DFT results

| formula | symmetry | method | remark | bulk modulus B [GPa] |
|---|---|---|---|---|
| InGaSe2 | P-3m1 | LDA | - | 30 |
| Te3Se5 | Pm-3m | PBE+D3 | - | 66 |
| LuGaO3 | C2/m | MACE-MPA-0 (machine-learned potential) | - | 132 |
| Mg3ICl5 | P31m | r2SCAN+D3(BJ) | - | 20 |
| Sn5Si2Ge3 | R3m | PET-OMat-S (machine-learned potential) | - | 44 |
| MnCdV2O7 | C2 | PBE | - | 81 |
| YScTaNbO8 | P2 | SevenNet-0 (machine-learned potential) | - | 138 |
| SrCuMnAs2 | I-4m2 | SevenNet-l3i5 (machine-learned potential) | doubtful: it relaxed to a cell whose proportions differ from the given one's by over 8% | 49 |
| GaAl4N5 | R3m | PBE | - | 189 |
| Mg2SiGeO6 | R3 | MACE-MPA-0 (machine-learned potential) | - | 176 |
| Cs2SrPbF6 | Fm-3m | PBEsol | - | 46 |
| Cs2Mg2Br3I3 | P-6m2 | PET-OMat-S (machine-learned potential) | - | 10 |
| Cd2TeSe | P-4m2 | optB88-vdW | - | 41 |
| AgBP2S6 | C2 | rVV10 | - | 25 |
| Si2SnGe | Pmm2 | LDA | - | 74 |
| Cd6S5Se | P3m1 | MACE-MPA-0 (machine-learned potential) | - | 49 |
| Ca2Pd3AuSi4 | C222 | PET-MAD-S 1.6 (machine-learned potential) | - | 102 |
| Ta2NbC3 | C2/m | PET-OMat-S (machine-learned potential) | - | 303 |
| Pd4ZnAl | Pmn21 | PBEsol | - | 180 |
| SnSi3O8 | P2 | rigid-ion Morse (force field) | doubtful: it relaxed to a cell whose proportions differ from the given one's by over 8% | 157 |
| Cd2Zn2Se3S | Fmm2 | PET-OMat-S (machine-learned potential) | - | 52 |
| Li2TaNbO6 | R3 | PBE | - | 115 |
| MgSc3Ag4 | Im-3m | PET-MAD-S 1.6 (machine-learned potential) | - | 74 |
| FeNiTi2O6 | R3 | CHGNet 0.3.0 (machine-learned potential) | - | 135 |